1. Y2CoC (Immm), (105) surface, ending in Y over CoC: r2SCAN+rVV10 electron work function 3.20 eV
2. C14 NbCo2 (P63/mmc), (0001) surface, ending in Nb over Co: r2SCAN electron work function 4.08 eV
3. AgMgLa(11-21) slab (P-62m, no. 189), terminated by 2 Ag over 2 La: r2SCAN electron work function 3.14 eV
4. Y5Ge4 (Cmce), (110) surface, ending in Y over Ge: r2SCAN electron work function 3.82 eV